DFT results

ωB97X-D3(BJ) run on gaseous cyclohexanone finished: Hirshfeld charge on the O atom = -0.27 e, Hirshfeld charge on the C atom that bears no H = 0.15 e, least positive Hirshfeld charge on one CH2 group = 0.02 e, most positive Hirshfeld charge on one CH2 group = 0.03 e
ωB97X-D3(BJ) run on gaseous OCH2CF3⁻, singlet, anion of: 2,2,2-trifluoroethoxyl radical finished: Hirshfeld charge on the O atom = -0.58 e, Hirshfeld charge on the CH2 group = -0.17 e, Hirshfeld charge on the C atom that bears no H = 0.15 e, least positive Hirshfeld charge on one F atom = -0.14 e, most positive Hirshfeld charge on one F atom = -0.12 e
ωB97X-D3(BJ) run on gaseous Cl2O⁺, doublet, cation of: dichlorine monoxide finished: Hirshfeld charge on the O atom = 0.11 e, Hirshfeld charge on each Cl atom = 0.44 e, Hirshfeld spin population on the O atom = 0.42, Hirshfeld spin population on each Cl atom = 0.29
ωB97X-D3(BJ) run on gaseous OF⁺, triplet, cation of: oxygen monofluoride finished: Hirshfeld charge on the O atom = 0.58 e, Hirshfeld charge on the F atom = 0.42 e, Hirshfeld spin population on the O atom = 1.48, Hirshfeld spin population on the F atom = 0.52
ωB97X-D3(BJ) run on gaseous HNCO, name: isocyanic acid finished: Hirshfeld charge on the O atom = -0.19 e, Hirshfeld charge on the C atom = 0.27 e, Hirshfeld charge on the NH group = -0.08 e
ωB97X-D3(BJ) run on gaseous IO⁺, triplet, cation of: iodine monoxide finished: Hirshfeld charge on the O atom = 0.01 e, Hirshfeld charge on the I atom = 0.99 e, Hirshfeld spin population on the O atom = 0.94, Hirshfeld spin population on the I atom = 1.06
ωB97X-D3(BJ) run on gaseous HOF⁺, doublet, cation of: hypofluorous acid finished: Hirshfeld charge on the O atom = 0.35 e, Hirshfeld charge on the H atom = 0.35 e, Hirshfeld charge on the F atom = 0.30 e, Hirshfeld spin population on the O atom = 0.68, Hirshfeld spin population on the H atom = 0.01, Hirshfeld spin population on the F atom = 0.31